DFT results

Within PBE, FeCoPt3PdNi2 (Pmm2) (2 + 2 superlattice) is found to have an average distance between Co and its 12 nearest neighbours of 2.673 angstrom.